Simulation summary

- BaAg$_4$Sb$_2$ (No. 136): PET-OMAD-S (machine-learned potential) lowest optical phonon at the zone centre (negative if imaginary) 35.13 cm⁻¹
- InGa$_3$AlSb$_5$ (No. 8): PBEsol lowest optical phonon at the zone centre (negative if imaginary) 38.90 cm⁻¹
- VB3 (R-3m): PET-MAD-S 1.6 (machine-learned potential) lowest optical phonon at the zone centre (negative if imaginary) 206.3 cm⁻¹
- YRuSb$_2$ (No. 129): PBEsol lowest optical phonon at the zone centre (negative if imaginary) 62.48 cm⁻¹
- TeAsI (No. 11): rVV10 lowest optical phonon at the zone centre (negative if imaginary) 53.69 cm⁻¹
- Cd2Hg3Te5 (Imm2): MACE-MPA-0 (machine-learned potential) lowest optical phonon at the zone centre (negative if imaginary) 24.14 cm⁻¹
- Mg3VRh4 (R-3m): PBEsol lowest optical phonon at the zone centre (negative if imaginary) 122.8 cm⁻¹
- TaSnSe$_2$ (No. 187): MACE-MPA-0 (machine-learned potential) lowest optical phonon at the zone centre (negative if imaginary) 26.41 cm⁻¹
- double perovskite La$_2$NiPtO$_6$: PBEsol lowest optical phonon at the zone centre (negative if imaginary) 75.81 cm⁻¹
- Na6CdGe2 (C2/m): PBEsol lowest optical phonon at the zone centre (negative if imaginary) 53.91 cm⁻¹
- La$_2$YScO$_6$ (No. 14): PBEsol lowest optical phonon at the zone centre (negative if imaginary) 84.28 cm⁻¹
- Hf$_2$VC$_3$ (No. 139): SevenNet-0 (machine-learned potential) lowest optical phonon at the zone centre (negative if imaginary) 101.0 cm⁻¹